[LAK] Ta2VTiSi4 (Pmm2) (remark: doubtful: it includes the strain energy of another functional's geometry): formation energy = -0.3 eV per atom
[r2SCAN] Sb₂AlP₃ (P3̄m1, No. 164) (remark: doubtful: it includes the strain energy of another functional's geometry): formation energy = 0.0 eV per atom
[PBEsol] Ge3Sc2Se3Te3 (C2/m): formation energy = -0.7 eV per atom
[vdW-DF-cx] GaNi₂Al (Fm3̄m, No. 225): formation energy = -0.5 eV per atom
[PBEsol] PtIrGeSi (Pm): formation energy = -0.6 eV per atom
[revPBE] HfZrTi3N5 (Imm2) (remark: doubtful: it includes the strain energy of another functional's geometry): formation energy = -1.5 eV per atom
[PET-OMat-S (machine-learned potential)] MoReS₂Se₂ (P6̄m2, No. 187) (remark: doubtful: it includes the strain energy of another functional's geometry): formation energy = -0.5 eV per atom
[r2SCAN] ReTeMoO9 (Amm2) (remark: doubtful: it includes the strain energy of another functional's geometry): formation energy = -1.5 eV per atom
[RPBE] CdZn2O3 (Cm): formation energy = -1.2 eV per atom
[r2SCAN+rVV10] Be12Ta (I4/mmm) (remark: doubtful: it includes the strain energy of another functional's geometry): formation energy = -0.2 eV per atom
[PET-OMat-S (machine-learned potential)] HfW2TiSi4 (Pm): formation energy = -0.4 eV per atom
[SevenNet-l3i5 (machine-learned potential)] Al₃GaO₆ (R3, No. 146): formation energy = -2.7 eV per atom
[r2SCAN] Sr₂OCl₂ (Cmmm, No. 65): formation energy = -2.7 eV per atom
[PBE] TiMo₂N₃ (P6̄m2, No. 187) (remark: doubtful: it includes the strain energy of another functional's geometry): formation energy = -0.8 eV per atom
[SevenNet-0 (machine-learned potential)] B2 SnSb: formation energy = 0.1 eV per atom
[rev-vdW-DF2] Ga₃B₃N₄As₂ (P6̄m2, No. 187): formation energy = 1.0 eV per atom